DFT results

## tetragonal silver mercuric iodide
at 0 K, r2SCAN results
maximum clamped Pockels coefficient r^S: 14.33 pm/V
clamped n³r along the optimal direction: 160.3 pm/V
maximum clamped EO figure of merit n³r/ε_r (ε_r in the field direction): 18.32 pm/V

## Zn2MgLi3Sb3 (Imm2, no. 44)
r2SCAN results
effective mass of electrons: 0.32 m0

## ordered LiI0.5Br0.5 (P4/nmm, no. 129)
r2SCAN+D4 results
cell volume per atom: 23.9 Å3/atom

## Cu3K3P2 (R-3m, no. 166)
an optimally tuned hybrid (PBE-based, with a spin-orbit correction) results
calculated direct–fundamental bandgap difference (optimally tuned hybrid functional): 0.03 eV

## Al2Zn2Sr (I4/mmm, no. 139)
phonons alone in PBEsol, at 300 K results
300 K mean free path of conduction electrons: 13.0 nm

## BaIn2Br4 (Pmn21)
HSE06 results
calculated smallest direct band-gap energy E_g,dir: 2.31 eV

## zinc-blende aluminium nitride
r2SCAN results
formation energy: -1.61 eV/atom
experiment: AlN (wurtzite, P63mc): formation enthalpy = -318.4 kJ/mol (300 K)

## orthorhombic silicon(IV) sulfide
r2SCAN+D3 results
net magnetic moment μ: 0.00 μ_B/atom